Task: estimate the r2SCAN result for Os migration by the interstitial mechanism in RuSi (space group Pm-3m).
Answer: net atomic charge of Os from Bader analysis, lowest-energy state -1.03 e, magnetic moment of Os in the lowest-energy state 0 μ_B, defect-induced volume change upon relaxation, lowest-energy state 28.0 Å^3, shortest Os-Si distance in the lowest-energy state 2.55 Å and shortest Os-Ru distance in the lowest-energy state 2.93 Å

Task: estimate the r2SCAN result for Os on Ru's site in RuTi (space group Pm-3m).
Answer: net Bader charge of osmium -1.82 e, local magnetic moment on Os 0 μ_B, V_rel 0.5 Å^3, minimum Os-Ti distance 2.66 Å and minimum Os-Ru distance 3.07 Å